[PBEsol] D1a Ni4W, (110)-oriented surface, 8.0 Å thick layer: density of states within about 0.2 eV of the Fermi energy = 1.161 states/eV per atom
[PBE] Pb3Si3Sn2 (#156), (11-20)-oriented surface, 4.4 Å thick layer: work function φ = 4.0 eV
[vdW-DF-cx] Ruddlesden-Popper Ba2SnO4 (I4/mmm), (001) surface, 19.9 Å film: E_surf = 0.7 J/m2
[MACE-MPA-0 (machine-learned potential)] platinum dibismuthide (PtBi2) (#139): minimum optical phonon frequency ω_min at the Γ point (imaginary modes negative) = 32.74 cm-1
[PBE] rutile MgF2 (P42/mnm), (001) surface, 4.6 Å film: average nearest-neighbor distance = 1.908 Å, film thickness t from the outermost nuclear positions = 3.112 Å, minimum interatomic distance = 1.887 Å
[PBEsol] α-titanium (#194), (10-10)-oriented surface, 10.2 Å thick layer (remark: doubtful: it includes the strain energy of another functional's geometry): E_surf = 2.2 J/m2 [experiment: Ti (P63/mmc): mean surface energy 1.7 J/m²]
[LDA] Hf3O8Zr (#25), Nb-on-Hf substitution (Nb_{Hf}) (site 2 of 2), 1/6 substitution: highest spin moment of any atom = 0.440 μB
[rev-vdW-DF2] GST124 (GeSb2Te4) (#160): V/N = 31 A^3/atom
[PBEsol] fluorite-type cobalt disilicide (#225), Ni-on-Co substitution (Ni_{Co}), 1/8 substitution: density of states within about 0.4 eV of the Fermi energy = 0.331 states/eV per atom
[PBE] WMo3N2 (Imm2), (100) surface, 8.4 Å film: E_surf = 2.0 J/m2
[MACE-MPA-0+D3(BJ) (machine-learned potential)] In2GaP2As (Imm2), (100) surface, 6.2 Å film: E_surf = 0.8 J/m2
[LDA] vanadium disilicide (VSi2), (0001) thin film, ca. 8 Å thick, outermost vanadium exchanged for chromium: work function φ = 4.7 eV